Simulation summary

the reactant complex of the gas-phase protolysis Rh(acac)(cod) + (CH3)2NNH2 → Rh(CH3N(CH3)NH)(cod) + Hacac, singlet; Hacac: acetylacetone (enol), acac: acetylacetonate, cod: 1,5-cyclooctadiene by ωB97M-V//ωB97X-D3(BJ) (remark: not checked against measurements) -> enthalpy relative to the separated reactants at 298 K -26.1 kJ mol⁻¹
rhombohedral perovskite LaAlO3, B-for-O substitution by HSE06 (remark: r2SCAN misplaces the host's 4f levels; the host's gap may be too narrow) -> (-3/-2) triple acceptor level above the valence band 4.75 eV, (-3/-2) triple acceptor level below the conduction band 0.73 eV
a-InGaZnO (In:Ga:Zn = 3:2:1), O atom (bonded to 2 In and 1 Ga; to 3 In and 1 Ga without the defect; 3.83 Å from the defect) at an O vacancy holding one H (charge -1; as H on metal; the missing O was bonded to 2 In and 2 Ga; nearest metals Ga at 1.6 Å, Ga at 1.7 Å, In at 2.5 Å, In at 2.9 Å and In at 3.5 Å) by LAK on r2SCAN geometries (remark: such values missed their lab check; a learned potential made the glass; metals trap two of the electrons, and in HSE06 such forms are almost never as stable as charge +1; includes a lasting rearrangement of the glass) -> ¹⁷O NMR quadrupolar coupling parameter C_Q 4.88 MHz
an extra O atom in amorphous Cu50Ta50, in one cell, at the most stable site, with nearby atoms Ta 2.08, Ta 2.16, Ta 2.20, Ta 2.20, Ta 2.21 Å away, without zero-point energy by PBEsol on rescaled r2SCAN geometries (remark: not checked against measurements; the glass itself settled at a site, which makes this unsure; a most stable site has a host atom moved to another place, and a lower one may have been missed; a learned potential made the glass) -> solution energy per atom at the energetically most favourable site, relative to spin-triplet O2(g) -4.19 eV
amorphous In-Zn oxide (In:Zn = 5:1), O atom (bonded to 3 In and 1 Zn; 2.83 Å from the defect) at an O vacancy holding one H (charge +1; as H on metal; the missing O was bonded to 3 In; nearest metals In at 1.9 Å, In at 2.0 Å, In at 2.1 Å, Zn at 3.5 Å and In at 3.5 Å) by r2SCAN (remark: such values missed their lab check; a learned potential made the glass) -> ¹⁷O NMR quadrupolar coupling parameter C_Q 2.64 MHz, electric-field-gradient (EFG) asymmetry η 0.38
carbon on the oxygen site with added fluorine near the interface of a-HfO2 on a-InGaZnO4, 0.9 Å deep in a-InGaZnO4, measured from interface 1 by HISS (remark: one site in one model; not checked against measurements) -> fluorine binding energy (positive when bound, relative to the free atom) for a charge-conserving reaction at q = -1 4.64 eV
Ag [Fm-3m], interstitial C, under 1 bar each of CH4 and H2, if no compound forms by r2SCAN (remark: this method missed its lab check on heats of solution) -> base-10 logarithm of the solid solubility of carbon at 100 °C in atoms per matrix atom -62.7, base-10 logarithm of the solid solubility of carbon at 400 °C in atoms per matrix atom -32.3, base-10 logarithm of the solid solubility of carbon at 800 °C in atoms per matrix atom -17.9
monoclinic ZrO2, Ga-for-Zr substitution neighboring a Ti-for-Zr substitution, charge 0, spin 1/2, about C1 symmetry, nucleus: Zr with 7 O at 2.05 to 2.23 Å, 2.15 Å from the atom with the most spin by r2SCAN on HSE06 geometries (remark: a lower, rearranged state exists) -> integrated spin magnetization in the atom's Voronoi volume -0.016 electrons